DFT results

## a-InGaZnO (In:Ga:Zn = 3:1:2), O atom (bonded to 2 In and 1 Zn; 3.52 Å from the defect) at an O vacancy (charge +2; the missing O was bonded to 1 In and 3 Zn; nearest metals Zn at 2.2 Å, In at 2.3 Å, Zn at 2.5 Å, Zn at 2.5 Å and Zn at 3.4 Å)
r2SCAN results
remark: such values missed their lab check; a learned potential made the glass
¹⁷O QCC (C_Q): 5.46 MHz
quadrupolar asymmetry parameter ηQ: 0.28

## amorphous oxide of In and Ga in the atomic ratio 1:1, O atom (bonded to 2 In and 1 Ga; 2.63 Å from the defect) at an O vacancy holding one H (charge -1; as H on metal; the missing O was bonded to 3 In and 1 Ga; nearest metals Ga at 1.7 Å, In at 1.8 Å, In at 2.5 Å, Ga at 3.6 Å and Ga at 3.7 Å)
HSE06 on r2SCAN geometries results
remark: such values missed their lab check; a learned potential made the glass; metals trap two of the electrons, and in HSE06 such forms are almost never as stable as charge +1
¹⁷O QCC (C_Q): 5.74 MHz

## a-InGaZnO (In:Ga:Zn = 1:3:2), O atom (bonded to 1 In, 1 Ga and 1 Zn; 2.49 Å from the defect) at an O vacancy holding one H (charge +1; as H on metal; the missing O was bonded to 1 In, 1 Ga and 2 Zn; nearest metals Ga at 1.8 Å, Zn at 1.9 Å, In at 2.4 Å, Zn at 2.6 Å and Ga at 3.6 Å)
r2SCAN results
remark: such values missed their lab check; a learned potential made the glass
¹⁷O QCC (C_Q): 4.44 MHz
quadrupolar asymmetry parameter ηQ: 0.28

## a-InGaZnO (In:Ga:Zn = 2:1:2), O atom (bonded to 1 In, 1 Ga and 1 Zn at 1.83 to 2.13 Å), quenched, defect-free, sample ID 2
HSE06 on r2SCAN geometries results
remark: such values missed their lab check; a learned potential made the glass
¹⁷O QCC (C_Q): 5.14 MHz

## amorphous oxide of Ga and Zn in the atomic ratio 1:5, O atom (bonded to 4 Zn; 3.08 Å from the defect) at an O vacancy holding two H (charge 0; as two H on metals; the missing O was bonded to 4 Zn; nearest metals Zn at 1.7 Å, Zn at 1.8 Å, Zn at 2.8 Å, Zn at 2.9 Å and Zn at 3.7 Å)
LAK on r2SCAN geometries results
remark: such values missed their lab check; a learned potential made the glass
¹⁷O QCC (C_Q): -1.85 MHz

## non-crystalline InGaZnO4 formed by cooling at 270 kelvin per picosecond, O atom (bonded to 3 In and 1 Ga; to 2 In and 1 Ga without the defect; 2.85 Å from the defect) at an O vacancy holding two H (charge 0; as two H on metals; the missing O was bonded to 1 In, 1 Ga and 2 Zn; nearest metals Ga at 1.9 Å, Zn at 2.1 Å, Zn at 3.1 Å, In at 3.3 Å and In at 3.4 Å)
HSE06 on r2SCAN geometries results
remark: such values missed their lab check; a learned potential made the glass; includes a lasting rearrangement of the glass; the sign means little, as η is near 1
¹⁷O QCC (C_Q): 3.40 MHz

## amorphous In-Ga-Zn oxide (In:Ga:Zn = 4:2:3), O atom (bonded to 1 In, 1 Ga and 2 Zn at 1.92 to 2.37 Å), defect-free, quenched sample 4
LAK on r2SCAN geometries results
remark: such values missed their lab check; a learned potential made the glass
¹⁷O QCC (C_Q): -2.01 MHz

## a-InGaZnO (In:Ga:Zn = 2:2:1), O atom (bonded to 2 In, 1 Ga and 1 Zn; 3.35 Å from the defect) at interstitial H (charge -1; as a hydroxyl; nearest metals Ga at 2.3 Å, In at 2.5 Å, In at 2.7 Å, In at 2.9 Å and Zn at 3.2 Å)
LAK on r2SCAN geometries results
remark: such values missed their lab check; a learned potential made the glass; metals trap two of the electrons, and in HSE06 such forms are almost never as stable as charge +1
¹⁷O QCC (C_Q): 2.99 MHz

## a-InGaZnO (In:Ga:Zn = 3:1:1), O atom (bonded to 4 In; 3.88 Å from the defect) at interstitial H (charge -1; as a hydroxyl; nearest metals Zn at 2.5 Å, Ga at 2.5 Å, Zn at 2.5 Å, In at 2.6 Å and In at 2.8 Å)
r2SCAN results
remark: such values missed their lab check; a learned potential made the glass; it may ionize in a larger cell; metals trap two of the electrons, and in HSE06 such forms are almost never as stable as charge +1; includes a lasting rearrangement of the glass
¹⁷O QCC (C_Q): 3.24 MHz
quadrupolar asymmetry parameter ηQ: 0.47

## a-InGaZnO (In:Ga:Zn = 1:2:1), O atom (bonded to 1 In, 2 Ga and 1 Zn; 2.62 Å from the defect) at an O vacancy holding two H (charge +2; as one H on metal and a hydroxyl; the missing O was bonded to 2 In, 1 Ga and 1 Zn; nearest metals Zn at 2.0 Å, Ga at 2.1 Å, In at 2.5 Å, In at 2.9 Å and Ga at 3.2 Å)
r2SCAN results
remark: such values missed their lab check; a learned potential made the glass
¹⁷O QCC (C_Q): 2.96 MHz
quadrupolar asymmetry parameter ηQ: 0.82

## amorphous oxide of In and Ga in the atomic ratio 3:1, O atom (bonded to 2 In and 1 Ga; 3.08 Å from the defect) at an O vacancy holding one H (charge +1; as H on metal; the missing O was bonded to 4 In; nearest metals In at 2.0 Å, In at 2.4 Å, In at 2.5 Å, In at 2.6 Å and In at 3.2 Å)
HSE06 on r2SCAN geometries results
remark: such values missed their lab check; a learned potential made the glass
¹⁷O QCC (C_Q): 4.20 MHz

## a-InGaZnO (In:Ga:Zn = 2:3:1), O atom (bonded to 2 In and 1 Ga at 1.86 to 2.20 Å), quenched, defect-free, sample ID 1
LAK on r2SCAN geometries results
remark: such values missed their lab check; a learned potential made the glass; the sign means little, as η is near 1
¹⁷O QCC (C_Q): 4.08 MHz

## amorphous In-Ga oxide (In:Ga = 2:1), O atom (bonded to 3 In and 1 Ga; 2.64 Å from the defect) at an O vacancy holding two H (charge +2; as one H on metal and a hydroxyl; the missing O was bonded to 4 In; nearest metals In at 2.1 Å, In at 2.2 Å, In at 2.3 Å, In at 2.6 Å and In at 3.6 Å)
HSE06 on r2SCAN geometries results
remark: such values missed their lab check; a learned potential made the glass
¹⁷O QCC (C_Q): 1.93 MHz

## amorphous oxide of In and Zn in the atomic ratio 1:3, O atom (bonded to 2 In and 3 Zn; 2.65 Å from the defect) at interstitial H (charge +1; as a hydroxyl; nearest metals Zn at 2.5 Å, In at 2.6 Å, Zn at 2.6 Å, Zn at 2.6 Å and Zn at 2.6 Å)
HSE06 on r2SCAN geometries results
remark: such values missed their lab check; a learned potential made the glass
¹⁷O QCC (C_Q): -2.04 MHz

## amorphous In-Zn oxide (In:Zn = 1:2), O atom (bonded to 1 In and 2 Zn; 2.53 Å from the defect) at an O vacancy holding two H (charge 0; as two H on metals; the missing O was bonded to 4 In; nearest metals In at 2.3 Å, In at 2.6 Å, In at 2.6 Å, In at 2.8 Å and Zn at 3.0 Å)
LAK on r2SCAN geometries results
remark: such values missed their lab check; a learned potential made the glass
¹⁷O QCC (C_Q): 3.87 MHz

## a-InGaZnO (In:Ga:Zn = 3:2:1), O atom (bonded to 2 In, 1 Ga and 1 Zn at 1.88 to 2.27 Å), quenched, defect-free, sample ID 2
LAK on r2SCAN geometries results
remark: such values missed their lab check; a learned potential made the glass
¹⁷O QCC (C_Q): 4.40 MHz

## a-InGaZnO (In:Ga:Zn = 4:1:1), O atom (bonded to 4 In; 3.47 Å from the defect) at interstitial H (charge +1; as a hydroxyl; nearest metals In at 2.6 Å, In at 2.6 Å, In at 2.7 Å, In at 3.2 Å and In at 3.5 Å)
r2SCAN results
remark: such values missed their lab check; a learned potential made the glass; the structure isn't a minimum in HSE06
¹⁷O QCC (C_Q): 2.81 MHz
quadrupolar asymmetry parameter ηQ: 0.38

## amorphous form of Ga2O3, O atom (bonded to 3 Ga; 2.89 Å from the defect) at an O vacancy (charge 0; the missing O was bonded to 3 Ga; nearest metals Ga at 1.7 Å, Ga at 1.9 Å, Ga at 3.1 Å, Ga at 3.2 Å and Ga at 3.7 Å)
r2SCAN results
remark: such values missed their lab check; a learned potential made the glass; includes a lasting rearrangement of the glass
¹⁷O QCC (C_Q): 5.48 MHz
quadrupolar asymmetry parameter ηQ: 0.66

## amorphous In-Ga-Zn oxide (In:Ga:Zn = 2:1:3), O atom (bonded to 2 In, 1 Ga and 1 Zn; 3.25 Å from the defect) at an O vacancy (charge +2; the missing O was bonded to 2 In, 1 Ga and 1 Zn; nearest metals In at 2.2 Å, Ga at 2.3 Å, In at 2.3 Å, Zn at 2.9 Å and Zn at 3.4 Å)
HSE06 on r2SCAN geometries results
remark: such values missed their lab check; a learned potential made the glass; includes a lasting rearrangement of the glass
¹⁷O QCC (C_Q): 1.81 MHz

## amorphous form of In2O3, O atom (bonded to 3 In; 3.33 Å from the defect) at an O vacancy holding one H (charge +1; as H on metal; the missing O was bonded to 4 In; nearest metals In at 2.0 Å, In at 2.5 Å, In at 2.6 Å, In at 3.0 Å and In at 3.7 Å)
LAK on r2SCAN geometries results
remark: such values missed their lab check; a learned potential made the glass
¹⁷O QCC (C_Q): 5.39 MHz

## a-InGaZnO (In:Ga:Zn = 10:1:1), O atom (bonded to 3 In; to 4 In without the defect; 3.80 Å from the defect) at an O vacancy (charge +2; the missing O was bonded to 3 In; nearest metals In at 2.3 Å, In at 2.3 Å, In at 2.5 Å, In at 3.1 Å and In at 3.2 Å)
r2SCAN results
remark: such values missed their lab check; a learned potential made the glass; the sign means little, as η is near 1
¹⁷O QCC (C_Q): 4.23 MHz
quadrupolar asymmetry parameter ηQ: 0.97

## a-InGaZnO (In:Ga:Zn = 1:1:2), O atom (bonded to 4 In; 2.88 Å from the defect) at an O vacancy (charge 0; the missing O was bonded to 2 In and 2 Zn; nearest metals Zn at 1.7 Å, In at 2.0 Å, In at 2.1 Å, Zn at 2.4 Å and In at 3.2 Å)
r2SCAN results
remark: such values missed their lab check; a learned potential made the glass
¹⁷O QCC (C_Q): 5.27 MHz
quadrupolar asymmetry parameter ηQ: 0.60

## amorphous oxide of Ga and Zn in the atomic ratio 5:1, O atom (bonded to 3 Ga at 1.84 to 1.92 Å), quenched, defect-free, sample ID 2
r2SCAN with semicore states results
remark: such values missed their lab check; a learned potential made the glass
¹⁷O QCC (C_Q): 5.28 MHz

## amorphous oxide of In and Ga in the atomic ratio 1:5, O atom (bonded to 3 Ga; 3.55 Å from the defect) at interstitial H (charge -1; as a hydroxyl; nearest metals Ga at 2.5 Å, Ga at 2.5 Å, Ga at 2.7 Å, Ga at 3.0 Å and Ga at 3.1 Å)
LAK on r2SCAN geometries results
remark: such values missed their lab check; a learned potential made the glass; metals trap two of the electrons, and in HSE06 such forms are almost never as stable as charge +1; includes a lasting rearrangement of the glass
¹⁷O QCC (C_Q): 6.26 MHz